Compound  Method  Remark  Shortest bond from adsorbate W to surface W [Å]  Tungsten–iodine bond length in the adsorbate [Å]
WI adsorbed on W(110)  rev-vdW-DF2  a pose with a barely broken bond is lower; some starts fell apart, so it may be short-lived  2.50  2.64